Computed values

Compound	Space group	System	Method	Remark	Result
Mg$_{4}$Y$_{5}$Ag	P4/mmm, No. 123	-	HSE12	-	DOS within ~0.4 eV of E$_{F}$ 0.697 states/eV per atom
L12 Ni3Ge	Pm-3m	Si substituting for Ni, 1 in 24	HSE12s	-	DOS within ~0.4 eV of E$_{F}$ 0.344 states/eV per atom
Co3Cu3S8	R-3m	Fe substituting for Cu (6-fold site), 1 in 6	OFR2	-	DOS within ~0.4 eV of E$_{F}$ 0.549 states/eV per atom; near-E$_{F}$ spin polarization -10.66 %; total magnetization of the cell 1.776 μ_B; highest spin moment of any atom 1.372 μ_B
WCu$_{5}$PtNi	I4mm, No. 107	-	GGA-PBEsol	-	DOS within ~0.4 eV of E$_{F}$ 0.822 states/eV per atom; energy of mixing ΔE$_{mix}$ (reference states: WPt$_{6}$Ni and WCu$_{6}$Ni, both in space group P4/mmm) -9.026 meV/atom
Cu$_{15}$In$_{4}$	P4/mmm, No. 123	palladium-on-copper substitution ($\mathrm{Pd_{Cu}}$) (site 4 of 6), 6.67% Pd-doped	HISS	-	DOS within ~0.4 eV of E$_{F}$ 0.231 states/eV per atom
BaB$_{2}$VO$_{6}$	R$\bar{3}$, No. 148	germanium-on-boron substitution ($\mathrm{Ge_{B}}$), 1/8 substitution	GGA-PBEsol	-	DOS within ~0.4 eV of E$_{F}$ 0.326 states/eV per atom; near-E$_{F}$ spin polarization 99.63 %; total magnetization of the cell 5 μ_B; highest spin moment of any atom 1.204 μ_B
TaV$_{3}$Te$_{8}$	P$\bar{6}$m2, No. 187	antimony-on-tellurium substitution ($\mathrm{Sb_{Te}}$) (site 4 of 4), 1/24 substitution	rVV10	-	DOS within ~0.4 eV of E$_{F}$ 0.688 states/eV per atom; near-E$_{F}$ spin polarization -3.61 %; highest spin moment of any atom 1.100 μ_B
ZrTi$_{3}$Co$_{4}$Ge$_{4}$	Cm, No. 8	-	r²SCAN	-	DOS within ~0.4 eV of E$_{F}$ 0.776 states/eV per atom; energy of mixing ΔE$_{mix}$ (reference states: TiCoGe and ZrCoGe, both in space group P63mc) 9.703 meV/atom
Mg6Ga5Al	Immm	-	rMS-RPBEl	-	DOS within ~0.4 eV of E$_{F}$ 0.344 states/eV per atom
CaAgPb2	P4/nmm	-	r²SCAN+SOC	-	DOS within ~0.4 eV of E$_{F}$ 0.455 states/eV per atom
ordered MgIn$_{4.5}$Ga$_{0.5}$	P4/mmm, No. 123	-	HSE	-	DOS within ~0.4 eV of E$_{F}$ 0.376 states/eV per atom
ordered Si$_{0.5}$Sn$_{0.375}$Ge$_{0.125}$	P$\bar{4}$3m, No. 215	gallium-on-silicon substitution ($\mathrm{Ga_{Si}}$), 25% Ga-doped	GGA-PBEsol	-	DOS within ~0.4 eV of E$_{F}$ 0.320 states/eV per atom
Mn$_{3}$FeB$_{4}$	Pm, No. 6	platinum-on-iron substitution ($\mathrm{Pt_{Fe}}$), 1/4 substitution	GGA-PBEsol	-	DOS within ~0.4 eV of E$_{F}$ 0.547 states/eV per atom; near-E$_{F}$ spin polarization -14.30 %; total magnetization of the cell 25.64 μ_B; highest spin moment of any atom 1.771 μ_B
Rh16PbGe11Si4	Cm	-	HISS	-	DOS within ~0.4 eV of E$_{F}$ 0.308 states/eV per atom
Nb$_{4}$VC$_{2}$N$_{3}$	P3m1, No. 156	iron-on-vanadium substitution ($\mathrm{Fe_{V}}$), 1/4 substitution	HSE	-	DOS within ~0.4 eV of E$_{F}$ 0.268 states/eV per atom
Mn$_{2}$Rh$_{9}$Cu	P4/mmm, No. 123	-	GGA-PBEsol	-	DOS within ~0.4 eV of E$_{F}$ 1.228 states/eV per atom; near-E$_{F}$ spin polarization 27.67 %; highest spin moment of any atom 2.449 μ_B
anti-CdI2-type ditantalum carbide	-	chlorine-on-carbon substitution ($\mathrm{Cl_{C}}$), 25% Cl-doped	OFR2	-	DOS within ~0.4 eV of E$_{F}$ 0.474 states/eV per atom
TiNi$_{9}$Si$_{2}$	P4/mmm, No. 123	neutral titanium vacancy ($\mathrm{V_{Ti}}$), 48-site supercell	GGA-PBEsol	-	DOS within ~0.4 eV of E$_{F}$ 0.819 states/eV per atom
Co3Cu	P-6m2	Pd substituting for Cu, 25% Pd	HISS	doubtful: the cell isn't fully relaxed	DOS within ~0.4 eV of E$_{F}$ 0.332 states/eV per atom; near-E$_{F}$ spin polarization -31.46 %; total magnetization of the cell 23.52 μ_B; highest spin moment of any atom 2.189 μ_B
Rh4Cu3NiAl4	Amm2	-	GGA-PBEsol	-	DOS within ~0.4 eV of E$_{F}$ 0.508 states/eV per atom; energy of mixing ΔE$_{mix}$ (reference states: RhCuAl and RhNiAl, both in space group Fmmm) 9.164 meV/atom
Mg$_{2}$NiGa$_{8}$	P4/mmm, No. 123	neutral gallium vacancy ($\mathrm{V_{Ga}}$) (site 1 of 3), 33-site supercell	HSE	-	DOS within ~0.4 eV of E$_{F}$ 0.282 states/eV per atom
InBP$_{2}$	R3m, No. 160	-	HSE	-	DOS within ~0.4 eV of E$_{F}$ 0.023 states/eV per atom
CaIrFeGe$_{2}$	I$\bar{4}$m2, No. 119	-	r²SCAN+rVV10	-	DOS within ~0.4 eV of E$_{F}$ 0.549 states/eV per atom; near-E$_{F}$ spin polarization -12.95 %; highest spin moment of any atom 2.805 μ_B
MgV2O4	Imma	Se substituting for O (next to 2 Mg and 2 V), 1 in 16	optB86b-vdW	-	DOS within ~0.4 eV of E$_{F}$ 0.466 states/eV per atom; near-E$_{F}$ spin polarization 94.70 %; total magnetization of the cell 16 μ_B; highest spin moment of any atom 2.027 μ_B